Calculated properties

Formula, Symmetry, System, Functional, DOS within ~0.2 eV of EF [states/eV per atom]
tetragonal Ir2Pt (100), "I4/mmm, No. 139", slab thickness = 5.5 Å, DFT-HSE06, 0.873